Sc2S2Se (Immm), (100) slab, 11.1-Å-thick slab / HSE12s (remark: doubtful: it includes the strain energy of another functional's geometry) / specific surface energy: 1.1 J/m2